Simulation summary

Task: estimate the GGA-PBE result for LiSr2Fe2N3 (C2/c, monoclinic).
Answer: volume 15 Å³/atom